| formula | space group | case | theory | remark | result |
|---|---|---|---|---|---|
| elemental silicon-I | - | nearest-neighbor Fᵢ–S_Si pair, charge +1, C1 symmetry, local vibrational mode: the only one, mainly a stretch of Si-F | DFT-r2SCAN | - | fractional contribution of the defect's fluorine atom to the kinetic energy of the mode 0.63; fraction of the mode's kinetic energy on a Si atom 1.62 Å from the defect's F atom 0.36; angle between ⟨111⟩ and the displacement of the defect F atom 6 deg |
| aqueous cleavage of the Si-N bond of Si(NHSiH3)3-NH2 (a cluster model of silicon nitride) by water (helped by NH4⁺) | - | 3 added explicit waters, c(etchant) = 1 mol/L, along the associative path | r²SCAN-D4/SMD//B3LYP-D4 | this method missed its lab check | Gibbs free energy of the reactant complex relative to the separated reactants at 25 °C 15.1 kJ mol⁻¹; Gibbs free energy of the intermediate (adduct) relative to the separated reactants at 25 °C 0.4 kJ mol⁻¹; Gibbs energy of the Si–N cleavage transition state (TS2) at 25 °C measured from the reactants at infinite separation 3.0 kJ mol⁻¹; free energy of the product complex with respect to the isolated reactants at 25 °C -43.9 kJ mol⁻¹ |
| amorphous In-Ga-Zn oxide (In:Ga:Zn = 1:3:2) | - | O atom (bonded to 1 In, 1 Ga and 2 Zn at 1.89 to 2.23 Å), defect-free, quenched sample 7 | HSE06 on r²SCAN geometries | such values missed their lab check; a learned potential made the glass | ¹⁷O quadrupolar coupling constant C_Q 3.05 MHz |
| alpha-aluminum(III) oxide | R3̄c, #167 | nearest-neighbor V_Al–C_Al pair, charge +1, spin 3/2, about C1 symmetry, nucleus: O with 4 Al at 1.86 to 2.04 Å, 6.26 Å from the atom with the most spin | PBEsol on HSE06 geometries | a state with opposed spins is lower; the ground state is unsure | isotropic ¹⁷O hyperfine constant A_iso -5.66 MHz; oxygen-17 anisotropic hyperfine constant b, defined by A∥ = a + 2b -7.55 MHz; ¹⁷O quadrupolar coupling constant CQ 3.00 MHz; integrated spin magnetization in the atom's Voronoi volume 0.138 electrons |
| amorphous InGaZnO4 | - | O atom (bonded to 2 In and 2 Zn; 3.42 Å from the defect) at an O vacancy (charge 0; the missing O was bonded to 2 In and 1 Ga; nearest metals Ga at 1.7 Å, In at 1.9 Å, In at 2.7 Å, In at 3.5 Å and In at 3.6 Å) | HSE06 on r²SCAN geometries | such values missed their lab check; a learned potential made the glass | ¹⁷O quadrupolar coupling constant C_Q -3.56 MHz |
| m-hafnium(IV) oxide | - | Ta_Hf, spin magnetic moments of 0 and 1 μB in charge states +1 and 0, respectively | DFT-HSE06 | such values missed their lab check | relaxation energy in charge state +1, from the equilibrium geometry of charge state 0 0.89 eV; SHR in charge state +1, from the geometry of charge state 0 15; ħΩ (charge +1, +1/0 configuration coordinate) 52 meV; relaxation energy in charge state 0, from the equilibrium geometry of charge state +1 0.85 eV; SHR in charge state 0, from the geometry of charge state +1 15; ħΩ (charge 0, +1/0 configuration coordinate) 50 meV |
| MgO | Fm-3m | Mn on Mg's site, in its lowest form at each charge | DD-r²SCAN | the supercell may bias an open shell's anisotropy; not checked against measurements | strain derivative of the defect formation energy, dE_f/dε, for biaxial tension in the (001) plane, q = +2, EF at the VBM -3 meV/%; dE^f/dε under [110] uniaxial tension, charge state +2, EF = EV -1 meV/% |
| amorphous SiO₂ with 4.1 OH/nm² | - | reaction OH* + aniline → NHPh* + H2O (surface group's replacement), surface supercell of 1.45 nm² | transition-state theory on ωB97M-V//r²SCAN+rVV10 | not checked against measurements; a higher saddle may lie on the way; one patch of a glass that a learned potential made | log₁₀ of the first-order rate constant for reaction from the adsorbed state, in s⁻¹, at 100 °C -10.2; log₁₀ of the first-order rate constant for reaction from the adsorbed state, in s⁻¹, at 200 °C -5.5; log₁₀ of the first-order rate constant for reaction from the adsorbed state, in s⁻¹, at 300 °C -2.5; log₁₀ of the first-order rate constant for reaction from the adsorbed state, in s⁻¹, at 400 °C -0.3 |
| polar orthorhombic (Pca21) HfO2 with Sc on 6.25% of the cation sites and compensating vacancies on 1.56% of the O sites | - | (111) film at +2% biaxial strain, one quasi-random Hf30Sc2O63 cell | r²SCAN+rVV10 | not checked against measurements | direction-averaged clamped-strain static permittivity 23.5; out-of-plane static dielectric constant at fixed strain 21.7; orientationally averaged ε∞ 4.68; static k value along the long a-axis at fixed strain 19.9; static dielectric constant along b at fixed strain 24.9; static dielectric tensor component ε33 at fixed strain, with 3 along the polar axis c 25.8 |
| NiAl | Pm-3m | Cl migration by the interstitial mechanism, at the highest saddle for diffusion in three dimensions, Cl next to 2 Ni and 3 Al | DFT-r2SCAN | - | partial charge on chlorine from Bader analysis -1.19 e; volume of the Cl atom's Bader basin 15.4 Å^3 |
| elemental rhodium | Fm3̄m, #225 | isotropic in-plane tensile strain, (111) orientation, out-of-plane lattice spacing optimized | DFT-r2SCAN | run without spin, though a magnetic state lies lower at the highest stress | min. phonon freq. (8% biaxial strain, small-supercell q-points, excl. Γ acoustic modes, imaginary if < 0) 0.82 THz |
| gas-phase silylation Ti(N(CH3)2)3Cp + SiH4 → Ti(N(CH3)2)3(SiH3) + CpH | - | - | ωB97M-V//ωB97X-D3(BJ) | - | quantum tunnelling correction factor at 100 °C from the Eckart model for the highest transition state 1.8; quantum tunnelling correction factor at 200 °C from the Eckart model for the highest transition state 1.4; quantum tunnelling correction factor at 300 °C from the Eckart model for the highest transition state 1.3; quantum tunnelling correction factor at 400 °C from the Eckart model for the highest transition state 1.2 |
| gaseous Re(OH)3 | - | name: trihydroxorhenium | ωB97M-V//ωB97X-D3(BJ) | the singlet is spin-contaminated, so the true gap is probably about twice this | ΔE_elec(singlet − triplet) 0.40 eV |
| Si-terminated CoSi₂(111) with one Co atom 3.8 Å below the surface replaced by Ta | - | Ta moves off-site on relaxation | RPBE on rescaled rev-vdW-DF2 geometries | the same calculation in rev-vdW-DF2 missed its lab check on pure metals; the thin clean slab is slightly more stable with its upper planes slid | Ta-on-Co substitutional formation energy E_form with chemical potentials from the elemental solids (Co ferromagnetic) 2.15 eV |
| gaseous HfH2F | - | name: fluorodihydridohafnium | CCSD(T)//ωB97X-D3(BJ) | not checked against measurements; spin-contaminated | E(neutral) − E(anion) at the anion's equilibrium geometry 0.86 eV |
| amorphous indium gallium oxide with an atomic In:Ga ratio of 3:1 | - | O atom (bonded to 4 In at 2.13 to 2.59 Å), defect-free, melt-quenched sample 1 | r²SCAN with semicore states | such values missed their lab check; a learned potential made the glass | ¹⁷O quadrupolar coupling constant C_Q 3.92 MHz |